Task: estimate the DFT-PBEsol result for Sr-doped polar orthorhombic HfO2 (Pca2₁) with Sr on 6.25% of cation sites and charge-compensating vacancies on 3.12% of O sites ((001) film, -2% biaxial strain, Hf30Sr2O62 SQS cell, homogeneous polarization switching with polar and spacer layers interchanged) (remark: not checked against measurements).
Answer: polarization switching barrier 78.0 meV per formula unit, energy of the switched state referenced to the as-built state, dopants staying on the same sites 65.6 meV per formula unit and half of the polarisation reversal 2P_s along the c-axis 52.1 μC/cm²

Q: What does DFT-r2SCAN give for wz-AlN:Mg,Ti with 8.33% Mg and 8.33% Ti as percentages of all cation sites ((0001) film, +3% biaxial strain, Al40Mg4Ti4N48 SQS cell, homogeneous polarization switching via the h-BN-like structure) (remark: not checked against measurements)?
A: The polarization switching barrier is 131.1 meV per formula unit, the energy of the switched state referenced to the as-built state, dopants staying on the same sites is 5.2 meV per formula unit and the half of the polarisation reversal 2P_s along the c-axis is 113.2 μC/cm².

Q: What does HSE06 on r2SCAN+rVV10 geometries give for Be-doped polar orthorhombic Hf0.5Zr0.5O2 (Pca2₁) with Be on 3.12% of cation sites and charge-compensating vacancies on 1.56% of O sites (ε = 0% (biaxial), (001) film, Zr16Hf15BeO63 SQS supercell, uniform P reversal, oxygen moving across the cation planes via a Pbcm structure) (remark: not checked against measurements)?
A: The polarization switching barrier is 174.8 meV per formula unit.

Task: estimate the DFT (LDA) result for polar orthorhombic (Pca21) HfO2 with uncompensated vacancies on 3.12% of the O sites ((111) film at 0% biaxial strain, Hf32O62 cell, uniform polarization reversal with oxygen crossing the cation planes, through Pbcm) (remark: not checked against measurements).
Answer: polarization switching barrier 147.4 meV per formula unit, energy of the switched state referenced to the as-built state, dopants staying on the same sites 0.0 meV per formula unit and half of the polarisation reversal 2P_s along the c-axis 65.9 μC/cm²

Q: What does DFT-PBEsol give for polar orthorhombic (Pca21) Hf0.5Zr0.5O2 with Ba on 6.25% of the cation sites and Nb on 12.5% of the cation sites (stress-free, one quasi-random Hf13Zr13Nb4Ba2O64 cell, lowest unconstrained path found for polarization reversal in 32 formula units) (remark: not checked against measurements; the saddle is unconfirmed)?
A: The polarization switching barrier is 10.9 meV per formula unit.

Q: What does HSE06 on r2SCAN+rVV10 geometries give for wz-AlN:Zn,Ti with 8.33% Zn and 8.33% Ti as percentages of all cation sites ((0001) film, in-plane biaxial strain 0%, a single quasi-random Al40Zn4Ti4N48 configuration, best (lowest) unconstrained path found for reversing P in 48 f.u.) (remark: not checked against measurements)?
A: The polarization switching barrier is 78.0 meV per formula unit.

Q: What does HSE06 on r2SCAN+rVV10 geometries give for the polar Pca2₁ phase of HfO2 with 3.12 cat.% Sr and 6.25 cat.% Nb (zero external stress, single Hf29Nb2SrO64 SQS cell, lowest-lying free (unconstrained) switching path found, 32-f.u. cell) (remark: not checked against measurements)?
A: The polarization switching barrier is 65.5 meV per formula unit.

Q: What does r2SCAN+rVV10 give for wurtzite-phase GaN in which arsenic occupies 2.08% of the anion positions (zero stress, Ga48N47As supercell, homogeneous polarization switching via the layered hexagonal phase) (remark: not checked against measurements)?
A: The polarization switching barrier is 492.3 meV per formula unit, the energy of the switched state referenced to the as-built state, dopants staying on the same sites is 0.0 meV per formula unit and the half of the polarisation reversal 2P_s along the c-axis is 132.8 μC/cm².